Task: estimate the transition-state theory on ωB97M-V//r2SCAN+rVV10 with a CCSD(T) cluster correction result for the ligand transfer O* + BF3 → O-BF2* + F*, which hands F to a top Si atom (originally bonded to 4 O) on amorphous SiO2 with 1.4 free OH per nm² (A = 1.45 nm² per surface cell) (remark: not checked against measurements; one patch of a glass that a learned potential made; the site is in a strained three-membered ring; the surface is metastable, as it has a lower form).
Answer: log10 r (r in s⁻¹ per free site) from the gas phase at 1 Torr, 150 °C 1.5, log10 r (r in s⁻¹ per free site) from the gas phase at 1 Torr, 250 °C 1.4, log10 r (r in s⁻¹ per free site) from the gas phase at 1 Torr, 350 °C 1.4, log10 of the unimolecular rate constant in s⁻¹ at 150 °C, adsorbed state to transition state 7.7, log10 of the unimolecular rate constant in s⁻¹ at 250 °C, adsorbed state to transition state 8.5 and log10 of the unimolecular rate constant in s⁻¹ at 350 °C, adsorbed state to transition state 9.1

Q: What does transition-state theory on HSE06-D3(BJ)//r2SCAN+rVV10 with a ωB97M-V cluster correction give for the reaction B(CH3)3(g) → B(CH3)2* + CH3* (dissociative adsorption) at the two atoms of one dimer (bare Si and bare Si) on (001)-oriented Si with an otherwise Cl-saturated 2×1 surface reconstruction (lateral cell size 2.36 nm²) (remark: r2SCAN+rVV10 missed its lab check on barriers)?
A: The log10 of the barrier-crossing rate in s⁻¹ per vacant site from the gas phase at 400 °C and 1 Torr is 2.8, the log10 of the barrier-crossing rate in s⁻¹ per vacant site from the gas phase at 600 °C and 1 Torr is 2.4, the log10 of the barrier-crossing rate in s⁻¹ per vacant site from the gas phase at 800 °C and 1 Torr is 2.2, the log10 of the barrier-crossing rate in s⁻¹ per vacant site from the gas phase at 1000 °C and 1 Torr is 2.1, the common logarithm of the rate coefficient in s⁻¹ for reaction from the adsorbed state at T = 400 °C is 9.6 and the common logarithm of the rate coefficient in s⁻¹ for reaction from the adsorbed state at T = 600 °C is 9.8.

Q: What does transition-state theory on rev-vdW-DF2//r2SCAN+rVV10 give for the etch step (*Ge)Ge(OH)3 + H2O(g) → *GeH + Ge(OH)4(g) (H2O breaking the last Ge-Ge back bond) on Ge(111), with one H on each top Ge atom (1.25 nm² cell) (remark: r2SCAN+rVV10 missed its lab check on barriers)?
A: The log₁₀ of the barrier-crossing rate (s⁻¹ per free site) from the gas phase at 25 °C and 1 Torr is -19.6, the log₁₀ of the barrier-crossing rate (s⁻¹ per free site) from the gas phase at 250 °C and 1 Torr is -10.4, the log₁₀ of the barrier-crossing rate (s⁻¹ per free site) from the gas phase at 600 °C and 1 Torr is -5.4, the common logarithm of the rate coefficient in s⁻¹ for crossing the barrier from the adsorbed state at 25 °C is -16.1, the common logarithm of the rate coefficient in s⁻¹ for crossing the barrier from the adsorbed state at 250 °C is -3.9 and the common logarithm of the rate coefficient in s⁻¹ for crossing the barrier from the adsorbed state at 600 °C is 2.5.